First-principles data

Q: What does rev-vdW-DF2 give for the dissociation of adsorbed HF into adsorbed F and H on Co/Si-terminated CoSi(100) (remark: this method missed its lab check)?
A: The barrier height from the adsorbed reactant to the transition state is 0.46 eV and the apparent activation energy relative to the gas-phase reactant is 0.19 eV.

Q: What does B2GP-PLYP-D3(BJ)//ωB97X-D3(BJ) give for the dissociation of SeOCl into SeO and Cl in the gas phase (remark: not checked against measurements)?
A: The ΔE_diss(0 K) is 2.15 eV.

Q: What does HSE06 give for an Ag_Al center in aluminum nitride?
A: The 300 K emission peak width (FWHM) for capture of a CBM electron by the -1 charge state is 0.53 eV.

Task: estimate the vdW-DF2 result for atomic Cl adsorbed on TiN(111), with a full layer of O in the places of the next N (coverage 1.08 per nm²) (remark: an idealized termination; a bond of the surface opens).
Answer: length of the shortest adsorbate-to-surface Cl-Ti bond 2.23 Å

Task: estimate the r2SCAN result for diffusion of interstitial phosphorus in cubic copper (No. 225) (highest saddle point for 3D diffusion, P coordinated by 6 Cu, host Cu displaced from lattice sites) (remark: rough, from a coarse k-mesh).
Answer: defect relaxation volume 23.4 Å3

Task: estimate the PBEsol on HSE06 geometries result for C on O's site next to C on Si's site in alpha-quartz SiO2 (P3221) (charge +1, spin 1/2, about C1 symmetry, nucleus: O with 1 C at 1.28 Å and 1 Si at 1.70 Å, 2.31 Å from the atom with the most spin).
Answer: a_iso(¹⁷O) -20.0 MHz, anisotropic part b of the ¹⁷O hyperfine interaction (A∥ = a_iso + 2b) -10.0 MHz, ¹⁷O quadrupolar coupling constant C_Q -8.09 MHz and Voronoi spin population of the atom 0.059 electrons

Q: What does HSE06 give for a Ru_Hf center in m-hafnium oxide (N↑ − N↓ equivalent to 0 μB at q = -2 and 1 μB at q = -3) (remark: one charge is never the lowest (negative U))?
A: The generalised configuration coordinate offset ΔQ between the -2 and -3 charge states is 13.00 amu^½ Å and the maximum atomic displacement between charge states -2 and -3 is 1.20 Å.

Task: estimate the optB88-vdW//rev-vdW-DF2 result for the reaction TiF4* + Al* → TiF3* + AlF* on Al-terminated Al3Ti(110) (remark: this method puts whole depositions too far uphill).
Answer: reaction energy for separately adsorbed reactants and products 0.53 eV

Task: estimate the DD-PBE0 on HSE06 geometries result for a Zn_Si center in silicon (charge 0, spin 1, about C3v symmetry, nucleus: Si with 4 Si at 2.33 to 2.36 Å, 3.95 Å from the atom with the most spin, mean of 3 alike) (remark: the ground state is unsure; sensitive to the k-mesh).
Answer: Voronoi spin population of the atom 0.012 electrons

Q: What does scalar-relativistic r2SCAN give for a single gas-phase pair of neutral Ti and Mn atoms (spin treatment: unrestricted, state: lowest found)?
A: The N_α − N_β at R = 0.5 Å is 3, the N_α − N_β at R = 0.6 Å is 1, the N_α − N_β at R = 0.7 Å is 1, the N_α − N_β at R = 0.8 Å is 1, the N_α − N_β at R = 0.9 Å is 1 and the N_α − N_β at R = 1 Å is 1.

Q: What does scalar-relativistic CCSD(T) give for a single gas-phase pair of neutral Al and Au atoms (lowest state found, E(AB) − E(A) − E(B)) (remark: not checked against measurements)?
A: The energy relative to the separated atoms at R = 2 Å is -2.420 eV.

Q: What does PBEsol give for a (111)-stacked superlattice of perovskite-structured SrTiO3 and SrZrO3 (period of 3 + 1 cation planes, relaxed to zero stress, P-1, pseudocubic frame with a ≤ b ≤ c, mechanically clamped single-domain response at 0 K) (remark: the same calculation in r2SCAN+rVV10 missed its lab check; omits the quantum motion that keeps real SrTiO3 non-polar)?
A: The Tr(ε_static)/3 is 730, the out-of-plane static dielectric constant is 183, the zero-frequency relative permittivity along a is 494, the total (electronic + ionic) dielectric constant along b is 1100 and the ε_c(0) is 610.

Q: What does r2SCAN+rVV10 give for pseudomorphic Ta/Mg(0001) (1 atomic layer)?
A: The Φ is 4.77 eV, the minimum interatomic distance between the first monolayer and substrate Mg is 2.98 Å, the absolute value of the Hirshfeld-projected spin moment per atom, top layer is 1.37 μ_B and the d-band center of the top layer relative to the Fermi level is 0.80 eV.

Q: What does scalar-relativistic r2SCAN give for a single gas-phase pair of neutral Cr and Pt atoms (interaction energy as a fraction of the bare internuclear repulsion, lowest state identified) (remark: not checked against measurements)?
A: The screening function at an interatomic distance of 0.7 Å is 0.0186, the screening function at an interatomic distance of 0.8 Å is 0.0121 and the screening function at an interatomic distance of 0.9 Å is 0.00802.

Q: What does harmonic transition-state theory on optB88-vdW//rev-vdW-DF2 give for the reaction RuCp2* → Ru(Cp)* + (Cp)* on Ru(0001) precovered with 10.1 O per nm² (simulation cell of 1.59 nm² in the surface plane) (remark: the same calculation in rev-vdW-DF2 missed its lab check on clean surfaces' barriers; DFT didn't follow the whole path; may be too fast, as any rise to the separated fragments isn't counted)?
A: The log10(reaction probability per collision from the gas) at 300 °C, site blocking by the layer ignored is -10.0.

Q: What does PBEsol give for diffusion of interstitial argon in hexagonal lanthanum oxide (No. 164) (path: the lowest for long-range travel within one plane, charge 0) (remark: a rival form or path lies close; not checked against measurements)?
A: The lowest eigenvalue of the saddle-point elastic dipole tensor relative to the orientation-averaged ground state (positive for lattice expansion) is -1.9 eV, the middle eigenvalue of ΔP = P_saddle − ⟨P_ground state⟩, with ⟨ ⟩ the average over orientations (positive for lattice expansion) is 7.3 eV and the maximum eigenvalue of the elastic dipole difference P_saddle − ⟨P_gs⟩, with ⟨ ⟩ the average over orientations (positive = expansive) is 28.4 eV.

Task: estimate the r2SCAN result for an O atom (bonded to 3 In and 1 Zn; 4.00 Å from the defect) at interstitial H (charge -1; as a hydroxyl; nearest metals In at 2.6 Å, In at 2.6 Å, Ga at 2.7 Å, Ga at 2.8 Å and In at 2.8 Å) in low-density amorphous InGaZnO4 (5.24 g/cm³) (remark: not checked against measurements; a learned potential made the glass; metals trap two of the electrons, and in HSE06 such forms are almost never as stable as charge +1; without the cell's charged background, about 0.2 eV higher per unit of positive charge; with the core hole its sign may differ).
Answer: initial-state contribution to the O 1s binding energy shift from the average over O atoms in the defect-free film 0.33 eV and initial-state ΔBE(O 1s) vs. the same atom without the defect -0.13 eV

Task: estimate the rev-vdW-DF2 on r2SCAN+rVV10 geometries result for an Ni atom adsorbed on free-standing graphene containing a divacancy with 4 O-for-C substitutions around its edge (remark: the same calculation in r2SCAN+rVV10 missed its lab check).
Answer: depth of the deepest binding site below the free-atom energy (positive if bound) 1.78 eV and energy of the most strongly bound site measured from the adatom state on the pristine sheet -0.27 eV

Q: What does r2SCAN+rVV10 give for the etch step *WBr + *Br → WBr2(g) (the W is an adatom, and takes Br from the terrace) on W(110) with 3.5 Br per nm² on its terrace (1.13 nm² cell)?
A: The ZPE correction to E_a is -0.01 eV.

Task: estimate the rev-vdW-DF2 result for atomic F adsorbate/tetragonal MoSi2(112) (Si-terminated).
Answer: ΔZPE of adsorption 0.05 eV, net QTAIM charge on the adsorbate -0.87 e, adsorption-induced work function change at a coverage of one adsorbate per 1.24 nm² 0.25 eV and harmonic ν_max of the adsorbate 609 1/cm

Task: estimate the r2SCAN+rVV10 result for the band of the rock of CH3 bonded to N (the 3rd highest in wavenumber of 4 such; one mode per cell) at the reacting site after the step N-H* + SiMe2(NMe2)2 → N-SiMe2(NMe2)* + HNMe2 on NH2/NH-terminated β-Si3N4(0001) (6.0 NH2 nm⁻², 6.0 NH nm⁻²) (lateral cell size 1.5 nm²) (remark: such values missed their lab check in r2SCAN+rVV10; the product may have lower forms).
Answer: harmonic frequency 1121 1/cm and ω_harm (D in place of H) 856 1/cm

Task: estimate the RPBE ΔSCF on r2SCAN+rVV10 geometries result for a C atom (bonded to 3 H and N; C-N 1.45 Å) of intact adsorbed HfCp(NMe2)3 on Mo(110)-(2×1)-O (θ = 1/2, 3-fold hollow sites) (coverage 0.89 × 10¹⁴ cm⁻²) (remark: not checked against measurements; at best metastable, as a reacted form is lower; the hole is probably overscreened in this small cell).
Answer: C 1s core-level shift relative to C bonded to 3 H and N in gas-phase HfCp(NMe2)3, with the work function of the adsorbate-free surface added -0.47 eV

Q: What does ωB97M-V//PBE0-D3(BJ) give for the gas-phase reaction TeHI → Te + HI (remark: not checked against measurements; spin-contaminated; the products need a change of spin)?
A: The enthalpy of activation at 298 K (one step) is 157.1 kJ/mol, the activation Gibbs energy ΔG‡ at 298 K and 1 bar for a single step is 155 kJ/mol, the activation Gibbs energy ΔG‡ at 500 K and 1 bar for a single step is 155 kJ/mol and the activation Gibbs energy ΔG‡ at 700 K and 1 bar for a single step is 156 kJ/mol.

Q: What does HSE06 give for the C_O–V_O complex in monoclinic HZO (No. 7) (polar orthorhombic phase, Hf and Zr in alternate (001) planes, charge -1, spin 1/2, on the O site with 1 Hf and 2 Zr at a mean 2.11 Å and the O site with 2 Hf and 2 Zr at a mean 2.19 Å, about C1 symmetry, nucleus: O with 2 Zr at 2.06 to 2.13 Å and 1 Hf at 2.14 Å, 2.13 Å from the atom with the most spin) (remark: this charge is never the stable one)?
A: The a_iso(¹⁷O) is -6.42 MHz, the anisotropic part b of the ¹⁷O hyperfine interaction (A∥ = a_iso + 2b) is -2.82 MHz, the ¹⁷O quadrupolar coupling constant C_Q is 1.21 MHz, the nuclear quadrupole coupling asymmetry η is 0.61, the Voronoi spin population of the atom is 0.043 electrons and the integrated s spin density inside the atomic PAW sphere is 0.001 electrons.

Q: What does HISS + one-dimensional multiphonon theory with HSE06 coupling give for an As_Ga center in gallium nitride (N↑ − N↓ equivalent to 1 μB at q = +1 and 0 μB at q = 0) (remark: one charge is never the lowest (negative U); from an extrapolated curve; such values missed their lab check badly, and real capture can be far faster)?
A: The direct NMP hole capture cross section, 300 K, charge state 0 is 2.9e-21 cm².

Q: What does rev-vdW-DF2 give for the dissociation of cyclo[C(CHCH2)CHCHCHCH]* into cyclo[C(CHCH2)CCHCHCH]* and H* on the Si-terminated IrSi(011) surface (axes b < a < c) (remark: this method missed its lab check)?
A: The barrier height from the adsorbed reactant to the transition state is 1.19 eV.

Q: What does PBEsol give for the band of the bend of OH bonded to two Sr and Ti (the lower in wavenumber of 2 such; 4 modes per cell) on hydroxylated tetragonal SrTiO3(001), SrO-ended, with 3.3 OH that bridge two Sr and 3.3 lattice OH per nm² (lateral cell size 1.2 nm²) (remark: such values missed their lab check in r2SCAN+rVV10; the real surface's full reconstruction is left out)?
A: The harmonic band position averaged over modes with intensities as weights is 1111 1/cm.

Q: What does r2SCAN-D4//PBE0-D3(BJ) give for the gas-phase reaction Ta(OtBu)5 + NH3 → Ta(NH2)(OtBu)4 + tBuOH (remark: not checked against measurements; the saddle lies below the separated products; the barrier from the reactants' complex may be much higher)?
A: The single-step enthalpy of the transition state relative to separated reactants at 298 K is 10.7 kJ/mol.

Task: estimate the DD-PBE0 on r2SCAN geometries result for interstitial In in amorphous Si4O5N2 (most stable site in each amorphous cell, cell-averaged) (remark: not checked against measurements; a learned potential made the glass).
Answer: (3+/2+) level relative to the valence band maximum 1.25 eV and (2+/1+) level relative to the valence band maximum 1.76 eV

Task: estimate the r2SCAN+rVV10 result for the polar Pca2₁ phase of ZrO2 with 6.25 cat.% Y and compensating vacancies on 1.56% of O sites ((111) film, ε_xx = ε_yy = +1%, single SQS cell (Zr30Y2O63), lowest unconstrained switching pathway found, 32 f.u. switched).
Answer: volume per cation at the transition state 34.47 Å3 and calculated bandgap (at the transition state) 4.04 eV

Q: What does r2SCAN give for an O atom (bonded to 3 In and 1 Ga; 3.00 Å from the defect) at an O vacancy (charge +2; the missing O was bonded to 2 In, 1 Ga and 1 Zn; nearest metals Zn at 2.0 Å, Ga at 2.4 Å, In at 2.4 Å, In at 2.4 Å and Zn at 3.2 Å) in amorphous multicomponent oxide with In, Ga and Zn cations in a mole ratio of 2:1:2 (remark: such values missed their lab check; a learned potential made the glass; includes a lasting rearrangement of the glass)?
A: The nuclear quadrupole coupling constant C_Q of ¹⁷O is -0.86 MHz and the asymmetry parameter of the nuclear quadrupole interaction is 0.88.

Task: estimate the PBEsol on r2SCAN geometries result for slip by 1/3[-12-10] on (10-10) in BN (P63mc) (between atomic planes 0.73 Å apart, between its closer planes) (remark: not checked against measurements).
Answer: γ_us (normal relaxation only) 4701 mJ/m²